| formula | system | theory | remark | result |
|---|---|---|---|---|
| amorphous In-Ga-O with In:Ga = 1:2 | O atom (bonded to 2 In and 1 Ga at 1.81 to 2.08 Å), quenched sample no. 3, free of defects | r2SCAN | such values missed their lab check; a learned potential made the glass | quadrupole coupling C_Q of ¹⁷O 5.54 MHz; field-gradient asymmetry η 0.20 |
| amorphous Ga-Zn oxide (Ga:Zn = 1:5) | O atom (bonded to 1 Ga and 2 Zn; 3.71 Å from the defect) at interstitial H (charge +1; as a hydroxyl; nearest metals Zn at 2.4 Å, Zn at 2.5 Å, Zn at 2.6 Å, Zn at 2.8 Å and Zn at 2.8 Å) | HSE06 on r2SCAN geometries | such values missed their lab check; a learned potential made the glass | quadrupole coupling C_Q of ¹⁷O 4.46 MHz |
| amorphous indium gallium zinc oxide with an atomic ratio of In:Ga:Zn = 1:4:1 | O atom (bonded to 1 In, 1 Ga and 1 Zn at 1.84 to 2.08 Å), quenched sample no. 6, free of defects | HSE06 on r2SCAN geometries | such values missed their lab check; a learned potential made the glass | quadrupole coupling C_Q of ¹⁷O 4.85 MHz |
| amorphous In-Zn oxide (In:Zn = 1:5) | O atom (bonded to 4 Zn at 1.94 to 2.03 Å), defect-free, quenched sample 3 | r2SCAN | such values missed their lab check; a learned potential made the glass | quadrupole coupling C_Q of ¹⁷O -2.36 MHz; field-gradient asymmetry η 0.67 |
| amorphous indium gallium zinc oxide with an atomic ratio of In:Ga:Zn = 1:3:2 | O atom (bonded to 1 Ga and 2 Zn; to 1 Ga and 3 Zn without the defect; 2.84 Å from the defect) at an O vacancy holding one H (charge +1; as H on metal; the missing O was bonded to 1 Ga and 3 Zn; nearest metals Zn at 1.9 Å, Zn at 1.9 Å, Ga at 2.4 Å, Zn at 3.0 Å and Ga at 3.4 Å) | LAK on r2SCAN geometries | such values missed their lab check; a learned potential made the glass | quadrupole coupling C_Q of ¹⁷O 4.91 MHz |
| amorphous In-Zn oxide (In:Zn = 1:3) | O atom (bonded to 3 Zn at 1.87 to 1.91 Å), defect-free, quenched sample 7 | HSE06 on r2SCAN geometries | such values missed their lab check; a learned potential made the glass | quadrupole coupling C_Q of ¹⁷O 4.53 MHz |
| amorphous Ga-Zn-O with Ga:Zn = 2:1 | O atom (bonded to 2 Ga and 1 Zn; 3.43 Å from the defect) at an O vacancy (charge +2; the missing O was bonded to 2 Ga and 1 Zn; nearest metals Ga at 1.8 Å, Zn at 2.3 Å, Ga at 2.4 Å, Ga at 3.1 Å and Ga at 3.1 Å) | LAK on r2SCAN geometries | such values missed their lab check; a learned potential made the glass | quadrupole coupling C_Q of ¹⁷O 4.58 MHz |
| amorphous indium gallium zinc oxide with an atomic ratio of In:Ga:Zn = 1:1:2 | O atom (bonded to 1 In and 2 Ga; 3.51 Å from the defect) at an O vacancy (charge +2; the missing O was bonded to 1 Ga and 2 Zn; nearest metals Zn at 2.4 Å, Zn at 2.5 Å, Ga at 3.0 Å, Zn at 3.1 Å and Ga at 3.3 Å) | HSE06 on r2SCAN geometries | such values missed their lab check; a learned potential made the glass | quadrupole coupling C_Q of ¹⁷O 5.75 MHz |
| amorphous In-Ga oxide (In:Ga = 2:1) | O atom (bonded to 1 In and 2 Ga; 2.94 Å from the defect) at interstitial H (charge -1; as H on metal; nearest metals In at 1.8 Å, In at 2.3 Å, Ga at 2.5 Å, In at 3.2 Å and Ga at 3.5 Å) | HSE06 on r2SCAN geometries | such values missed their lab check; a learned potential made the glass; usually not the lowest form at this charge | quadrupole coupling C_Q of ¹⁷O 5.44 MHz |
| amorphous In-Ga-O with In:Ga = 1:1 | O atom (bonded to 3 In and 1 Ga; 3.98 Å from the defect) at interstitial H (charge +1; as a hydroxyl; nearest metals Ga at 2.5 Å, In at 2.7 Å, In at 2.7 Å, Ga at 2.8 Å and In at 3.1 Å) | LAK on r2SCAN geometries | such values missed their lab check; a learned potential made the glass | quadrupole coupling C_Q of ¹⁷O 1.49 MHz |
| amorphous indium gallium zinc oxide with an atomic ratio of In:Ga:Zn = 2:1:1 | O atom (bonded to 3 In; 2.98 Å from the defect) at an O vacancy with one H 2.6 Å away (charge -1; as H on metal; the missing O was bonded to 3 In; the metals nearest to the vacant site are In at 1.7 Å, In at 1.8 Å, In at 2.3 Å, In at 3.1 Å and Ga at 3.4 Å) | r2SCAN | such values missed their lab check; a learned potential made the glass; it may ionize in a larger cell; metals trap two of the electrons, and in HSE06 such forms are almost never as stable as charge +1 | quadrupole coupling C_Q of ¹⁷O 4.54 MHz; field-gradient asymmetry η 0.30 |
| amorphous Ga-Zn oxide (Ga:Zn = 5:1) | O atom (bonded to 2 Ga; 2.83 Å from the defect) at interstitial H (charge -1; as H on metal; nearest metals Ga at 1.5 Å, Ga at 2.7 Å, Ga at 2.8 Å, Ga at 3.2 Å and Zn at 3.4 Å) | r2SCAN | such values missed their lab check; a learned potential made the glass; usually not the lowest form at this charge | quadrupole coupling C_Q of ¹⁷O 5.21 MHz; field-gradient asymmetry η 0.65 |
| amorphous indium gallium zinc oxide with an atomic ratio of In:Ga:Zn = 10:1:1 | O atom (bonded to 4 In; 3.68 Å from the defect) at interstitial H (charge -1; as H on metal; nearest metals In at 1.9 Å, In at 2.2 Å, Ga at 2.9 Å, Zn at 2.9 Å and In at 3.1 Å) | r2SCAN | such values missed their lab check; a learned potential made the glass; usually not the lowest form at this charge | quadrupole coupling C_Q of ¹⁷O 1.00 MHz; field-gradient asymmetry η 0.72 |
| amorphous Ga-Zn-O with Ga:Zn = 1:2 | O atom (bonded to 1 Ga and 2 Zn; 3.40 Å from the defect) at interstitial H (charge +1; as a hydroxyl; nearest metals Ga at 2.5 Å, Zn at 2.5 Å, Zn at 2.8 Å, Ga at 3.0 Å and Zn at 3.3 Å) | HSE06 on r2SCAN geometries | such values missed their lab check; a learned potential made the glass; includes a lasting rearrangement of the glass | quadrupole coupling C_Q of ¹⁷O 5.25 MHz |
| amorphous In-Ga oxide (In:Ga = 1:5) | O atom (bonded to 3 Ga; 3.93 Å from the defect) at interstitial H (charge -1; as a hydroxyl; nearest metals Ga at 2.3 Å, Ga at 2.5 Å, Ga at 2.6 Å, Ga at 2.7 Å and Ga at 2.7 Å) | LAK on r2SCAN geometries | such values missed their lab check; a learned potential made the glass; metals trap two of the electrons, and in HSE06 such forms are almost never as stable as charge +1; includes a lasting rearrangement of the glass | quadrupole coupling C_Q of ¹⁷O 5.21 MHz |
| amorphous indium gallium zinc oxide with an atomic ratio of In:Ga:Zn = 3:2:1 | O atom (bonded to 2 In and 2 Ga; 3.60 Å from the defect) at interstitial H (charge -1; as H on metal; nearest metals In at 1.8 Å, Ga at 2.4 Å, Ga at 2.9 Å, In at 2.9 Å and Zn at 3.0 Å) | HSE06 on r2SCAN geometries | such values missed their lab check; a learned potential made the glass; usually not the lowest form at this charge | quadrupole coupling C_Q of ¹⁷O -2.33 MHz |
| amorphous indium gallium zinc oxide with an atomic ratio of In:Ga:Zn = 2:1:3 | O atom (bonded to 2 In and 1 Zn; 2.39 Å from the defect) at interstitial H (charge -1; as H on metal; nearest metals Zn at 1.6 Å, In at 1.9 Å, In at 3.1 Å, In at 3.3 Å and Zn at 3.5 Å) | HSE06 on r2SCAN geometries | such values missed their lab check; a learned potential made the glass; usually not the lowest form at this charge | quadrupole coupling C_Q of ¹⁷O 5.01 MHz |
| amorphous In-Zn-O with In:Zn = 1:2 | O atom (bonded to 2 In and 2 Zn; to 3 In and 2 Zn without the defect; 3.37 Å from the defect) at an O vacancy with two H 4.3 Å away (charge 0; as two H on metals; the missing O was bonded to 4 In; the metals nearest to the vacant site are In at 2.2 Å, In at 2.7 Å, In at 2.7 Å, In at 2.9 Å and Zn at 3.0 Å) | r2SCAN | such values missed their lab check; a learned potential made the glass; includes a lasting rearrangement of the glass | quadrupole coupling C_Q of ¹⁷O -1.28 MHz; field-gradient asymmetry η 0.73 |
| amorphous In-Ga-Zn oxide (In:Ga:Zn = 2:3:1) | O atom (bonded to 2 In and 1 Ga at 1.90 to 2.10 Å), defect-free, quenched sample 4 | r2SCAN | such values missed their lab check; a learned potential made the glass | quadrupole coupling C_Q of ¹⁷O 6.21 MHz; field-gradient asymmetry η 0.46 |
| amorphous Ga2O3 | O atom (bonded to 3 Ga; 2.80 Å from the defect) at an O vacancy holding two H (charge 0; as two H on metals; the missing O was bonded to 3 Ga; nearest metals Ga at 1.9 Å, Ga at 2.2 Å, Ga at 2.6 Å, Ga at 2.7 Å and Ga at 2.9 Å) | HSE06 on r2SCAN geometries | such values missed their lab check; a learned potential made the glass | quadrupole coupling C_Q of ¹⁷O 4.95 MHz |
| a-InGaZnO4 | O atom (bonded to 2 In, 1 Ga and 1 Zn; 3.36 Å from the defect) at an O vacancy holding one H (charge -1; as H on metal; the missing O was bonded to 2 Ga and 1 Zn; nearest metals Ga at 1.4 Å, Zn at 1.9 Å, Ga at 2.3 Å, Ga at 3.0 Å and Zn at 3.4 Å) | r2SCAN | such values missed their lab check; a learned potential made the glass; it may ionize in a larger cell; metals trap two of the electrons, and in HSE06 such forms are almost never as stable as charge +1 | quadrupole coupling C_Q of ¹⁷O 2.58 MHz; field-gradient asymmetry η 0.67 |
| amorphous Ga-Zn-O with Ga:Zn = 1:1 | O atom (bonded to 4 Zn; 2.71 Å from the defect) at interstitial H (charge -1; as H on metal; nearest metals Zn at 1.7 Å, Ga at 1.8 Å, Zn at 3.1 Å, Zn at 3.2 Å and Ga at 3.2 Å) | LAK on r2SCAN geometries | such values missed their lab check; a learned potential made the glass; usually not the lowest form at this charge | quadrupole coupling C_Q of ¹⁷O 0.43 MHz |
| amorphous indium gallium zinc oxide with an atomic ratio of In:Ga:Zn = 1:2:1 | O atom (bonded to 2 In and 2 Ga at 2.01 to 2.34 Å), quenched sample no. 7, free of defects | r2SCAN | such values missed their lab check; a learned potential made the glass; the sign means little, as η is near 1 | quadrupole coupling C_Q of ¹⁷O -1.74 MHz; field-gradient asymmetry η 0.92 |
| amorphous In-Ga-Zn oxide (In:Ga:Zn = 3:1:2) | O atom (bonded to 2 In and 1 Ga; 2.78 Å from the defect) at an O vacancy with one H 2.0 Å away (charge -1; as H on metal; the missing O was bonded to 3 In; the metals nearest to the vacant site are In at 1.7 Å, In at 1.7 Å, In at 2.2 Å, Ga at 3.6 Å and Ga at 3.6 Å) | HSE06 on r2SCAN geometries | such values missed their lab check; a learned potential made the glass; metals trap two of the electrons, and in HSE06 such forms are almost never as stable as charge +1 | quadrupole coupling C_Q of ¹⁷O 4.86 MHz |